Ni4BC [P-6m2], 1 + 1 superlattice
functional: SevenNet-0 (machine-learned potential)
bulk modulus B: 147 GPa

Fe2Pd3Au [Cmmm]
functional: PET-OMat-S (machine-learned potential)
bulk modulus B: 142 GPa

Ba2Ge4InPt2Sn [P4mm, no. 99], m/n superlattice, m = 1, n = 1
functional: DFT (PBEsol)
bulk modulus B: 80 GPa

MgP2 [I4122]
functional: HSE06 hybrid DFT
bulk modulus B: 50 GPa